[LDA] RP-phase Ba2HfO4, (001) film at 0% biaxial strain, space group I4/mmm (remark: not checked against measurements): strain energy relative to the stress-free cell = 0.0 meV per formula unit, mean in-plane stress (positive if tensile) = 0.0 GPa
[PBEsol] perovskite SrTiO3 with 1 Hf for Ti in 4 formula units, (001) film at -2% biaxial strain, space group P4 (remark: not checked against measurements; for one orientation of the dopants): strain energy relative to the stress-free cell = 21.7 meV per formula unit, mean in-plane stress (positive if tensile) = -4.2 GPa
[PBEsol] TiO2 in the rutile structure with Sn occupying 1 of the Ti sites in 8 formula units, (001) film at +2% biaxial strain, space group P1 (remark: not checked against measurements): strain energy relative to the stress-free cell = 23.3 meV per formula unit, mean in-plane stress (positive if tensile) = 5.3 GPa
[LDA] perovskite SrTiO3 with 1 Hf for Ti in 4 formula units, (110) film clamped to the lattice of SrRuO3, space group P1 (remark: not checked against measurements; for one orientation of the dopants): strain energy relative to the stress-free cell = 20.9 meV per formula unit, mean in-plane stress (positive if tensile) = -3.9 GPa, imposed biaxial strain (positive if tensile) = -0.99 %
[LDA] Be-doped rock-salt MgO (4 Be replacing Mg in 16 formula units), one quasi-random cell, (111) film clamped to the lattice of NbN, space group P1 (remark: not checked against measurements; the rock-salt cell is probably only metastable; the rock-salt cell is far from its ideal form; for one orientation of the dopants): strain energy relative to the stress-free cell = 55.8 meV per formula unit, mean in-plane stress (positive if tensile) = -0.3 GPa, imposed biaxial strain (positive if tensile) = 5.70 %
[PBEsol] RP-phase Ba3Zr2O7, (001) film at -2% biaxial strain, space group Ccce (remark: not checked against measurements): strain energy relative to the stress-free cell = 120.4 meV per formula unit, mean in-plane stress (positive if tensile) = -4.6 GPa
[PBEsol] perovskite CaZrO3, (110) film at +2% biaxial strain, space group Pnma (remark: not checked against measurements): strain energy relative to the stress-free cell = 22.7 meV per formula unit, mean in-plane stress (positive if tensile) = 3.3 GPa
[LDA] rutile-structured TiO2, (111) film at +3% biaxial strain, space group Cc (remark: not checked against measurements): strain energy relative to the stress-free cell = 64.0 meV per formula unit, mean in-plane stress (positive if tensile) = 10.0 GPa
[LDA] perovskite LaScO3, (001) film at 0% biaxial strain, space group Pnma (remark: not checked against measurements): strain energy relative to the stress-free cell = 0.3 meV per formula unit, mean in-plane stress (positive if tensile) = 0.2 GPa
[LDA] rutile-structured TiO2, (111) film strained 25% of the way to the lattice of SnO2, space group C2/c (remark: not checked against measurements; its symmetry isn't settled): strain energy relative to the stress-free cell = 13.3 meV per formula unit, mean in-plane stress (positive if tensile) = 5.1 GPa, strain imposed on the film's plane through the basal lattice constant (positive if tensile) = 0.95 %, strain imposed on the film's plane through lattice constant c (positive if tensile) = 2.34 %
[r²SCAN+rVV10] perovskite phase of CaHfO3, (110) film at +2% biaxial strain, space group Pnma (remark: not checked against measurements): strain energy relative to the stress-free cell = 26.8 meV per formula unit, mean in-plane stress (positive if tensile) = 3.9 GPa
[PBEsol] perovskite phase of CaTiO3, (001) film clamped to the lattice of SrVO3, space group P21/m (remark: not checked against measurements; its symmetry isn't settled): strain energy relative to the stress-free cell = 0.7 meV per formula unit, mean in-plane stress (positive if tensile) = 0.9 GPa, imposed biaxial strain (positive if tensile) = 0.18 %
[LDA] Be-doped rock-salt MgO (2 Be replacing Mg in 16 formula units), one quasi-random cell, (001) film at -1% biaxial strain, space group P1 (remark: not checked against measurements): strain energy relative to the stress-free cell = 3.3 meV per formula unit, mean in-plane stress (positive if tensile) = -3.0 GPa
[PBEsol] SrTiO3 (perovskite, 4 f.u. cell, 1 Ba in place of Sr), (001) film at 0% biaxial strain, space group Pm (remark: not checked against measurements; for one orientation of the dopants): strain energy relative to the stress-free cell = 0.1 meV per formula unit, mean in-plane stress (positive if tensile) = -0.1 GPa
[r²SCAN+rVV10] RP-phase Ca2TiO4, (001) film at +2% biaxial strain, space group P42/ncm (remark: not checked against measurements): strain energy relative to the stress-free cell = 24.7 meV per formula unit, mean in-plane stress (positive if tensile) = 2.0 GPa
[LDA] TiO2 in the rutile structure with Hf occupying 1 of the Ti sites in 8 formula units, (001) film at -2% biaxial strain, space group C2/m (remark: not checked against measurements): strain energy relative to the stress-free cell = 30.5 meV per formula unit, mean in-plane stress (positive if tensile) = -8.2 GPa
[LDA] rutile TiO2 with 1 Si for Ti in 8 formula units, (110) film at 0% biaxial strain, space group C2/m (remark: not checked against measurements; for one orientation of the dopants): strain energy relative to the stress-free cell = 0.0 meV per formula unit, mean in-plane stress (positive if tensile) = 0.0 GPa
[r²SCAN+rVV10] SrTiO3 (perovskite, 8 f.u. cell, 4 Ba in place of Sr), one quasi-random cell, (001) film at +2% biaxial strain, space group Ama2 (remark: not checked against measurements; for one orientation of the dopants): strain energy relative to the stress-free cell = 26.4 meV per formula unit, mean in-plane stress (positive if tensile) = 3.3 GPa
[LDA] perovskite SrTiO3 with 1 La for Sr and 1 Al for Ti in 4 formula units, lowest arrangement found, (001) film clamped to the lattice of LaNiO3, space group P2 (remark: not checked against measurements; for one orientation of the dopants): strain energy relative to the stress-free cell = 22.3 meV per formula unit, mean in-plane stress (positive if tensile) = -4.9 GPa, imposed biaxial strain (positive if tensile) = -1.74 %
[PBEsol] perovskite CaTiO3, (111) film clamped to the lattice of SrRuO3, space group Pc (remark: not checked against measurements): strain energy relative to the stress-free cell = 55.4 meV per formula unit, mean in-plane stress (positive if tensile) = 6.4 GPa, imposed biaxial strain (positive if tensile) = 2.53 %
[LDA] Be-doped rock-salt MgO (2 Be replacing Mg in 16 formula units), one quasi-random cell, (111) film clamped to the lattice of TiN, space group P1 (remark: not checked against measurements): strain energy relative to the stress-free cell = 2.9 meV per formula unit, mean in-plane stress (positive if tensile) = 3.0 GPa, imposed biaxial strain (positive if tensile) = 0.86 %
[LDA] RP-phase Sr5Ti4O13, (001) film at +1% biaxial strain, space group Cmc21 (remark: not checked against measurements; its symmetry isn't settled): strain energy relative to the stress-free cell = 46.9 meV per formula unit, mean in-plane stress (positive if tensile) = 2.7 GPa
[PBEsol] SrTiO3 (perovskite, 4 f.u. cell, 3 Ba in place of Sr), lowest arrangement found, (001) film at -2% biaxial strain, space group P4mm (remark: not checked against measurements; for one orientation of the dopants): strain energy relative to the stress-free cell = 28.1 meV per formula unit, mean in-plane stress (positive if tensile) = -4.4 GPa
[PBEsol] rutile-structured TiO2, (110) film strained 25% of the way to the lattice of MoO2, space group Imma (remark: not checked against measurements): strain energy relative to the stress-free cell = 9.9 meV per formula unit, mean in-plane stress (positive if tensile) = -1.2 GPa, strain imposed on the film's plane through the basal lattice constant (positive if tensile) = 1.37 %, strain imposed on the film's plane through lattice constant c (positive if tensile) = -1.41 %
[LDA] rutile TiO2 with 2 Ga for Ti and 1 O vacancy in 8 formula units, lowest arrangement found, (110) film at 0% biaxial strain, space group Cm (remark: not checked against measurements; for one orientation of the dopants): strain energy relative to the stress-free cell = 0.0 meV per formula unit, mean in-plane stress (positive if tensile) = 0.0 GPa
[PBEsol] rutile-structured TiO2, (111) film clamped to the lattice of WO2, space group C2/c (remark: not checked against measurements): strain energy relative to the stress-free cell = 77.6 meV per formula unit, mean in-plane stress (positive if tensile) = 6.7 GPa, strain imposed on the film's plane through the basal lattice constant (positive if tensile) = 6.46 %, strain imposed on the film's plane through lattice constant c (positive if tensile) = -5.80 %
[PBEsol] perovskite phase of BaTiO3, (111) film at +2% biaxial strain, space group Cm (remark: not checked against measurements): strain energy relative to the stress-free cell = 42.8 meV per formula unit, mean in-plane stress (positive if tensile) = 5.2 GPa
[PBEsol] TiO2 in the rutile structure with Ge occupying 1 of the Ti sites in 8 formula units, (101) film clamped to the lattice of IrO2, space group P-1 (remark: not checked against measurements): strain energy relative to the stress-free cell = 7.0 meV per formula unit, mean in-plane stress (positive if tensile) = -2.1 GPa, strain imposed on the film's plane through the basal lattice constant (positive if tensile) = -2.26 %, strain imposed on the film's plane through lattice constant c (positive if tensile) = 7.43 %
[r²SCAN+rVV10] SrTiO3 (perovskite, 4 f.u. cell, 3 Ba in place of Sr), lowest arrangement found, (001) film clamped to the lattice of SrVO3, space group P4mm (remark: not checked against measurements; functionals give different forms of the perovskite cell; for one orientation of the dopants): strain energy relative to the stress-free cell = 150.0 meV per formula unit, mean in-plane stress (positive if tensile) = -10.3 GPa, imposed biaxial strain (positive if tensile) = -4.02 %
[LDA] SrTiO3 (perovskite, 4 f.u. cell, 1 La in place of Sr, 1 Al in place of Ti), lowest arrangement found, (111) film at +2% biaxial strain, space group P1 (remark: not checked against measurements; for one orientation of the dopants): strain energy relative to the stress-free cell = 50.9 meV per formula unit, mean in-plane stress (positive if tensile) = 7.2 GPa
[r²SCAN+rVV10] TiO2:Al,F (rutile, 1 Al_Ti + 1 F_O in 8 f.u.), lowest arrangement found, (101) film clamped to the lattice of SnO2, space group P1 (remark: not checked against measurements; for one orientation of the dopants): strain energy relative to the stress-free cell = 128.8 meV per formula unit, mean in-plane stress (positive if tensile) = 11.9 GPa, strain imposed on the film's plane through the basal lattice constant (positive if tensile) = 3.86 %, strain imposed on the film's plane through lattice constant c (positive if tensile) = 8.76 %
[r²SCAN+rVV10] perovskite phase of SrSnO3, (001) film at 0% biaxial strain, space group Pnma (remark: not checked against measurements): strain energy relative to the stress-free cell = 0.0 meV per formula unit, mean in-plane stress (positive if tensile) = 0.1 GPa